First-principles data

We ran r²SCAN on Ru3Sn4Sb3 (space group Im-3m) and found that its net magnetic moment μ is 0.00 Bohr magnetons per atom. When TaNCl2 (space group C2/m) is calculated with r²SCAN+rVV10, the net magnetic moment μ is 0.00 Bohr magnetons per atom. When InGa4Sb5 (space group I-4) is calculated with HSE, the net magnetic moment μ is 0.00 Bohr magnetons per atom. We ran HSE on Cu2ZnSiTeS3 (space group Cm) and found that its net magnetic moment μ is 0.00 Bohr magnetons per atom.